First-principles data

Compound; System; Theory; Bader net charge per adsorbed species (mean) at 8.2/nm² [e]; Work function at an adsorbate density of 8.9 nm⁻² [eV]; Work function at an adsorbate density of 9.6 nm⁻² [eV]
AlCl-covered Al-terminated θ-CuAl2(001); 1.46 nm² surface supercell; rev-vdW-DF2; 0.02; 5.41; 5.13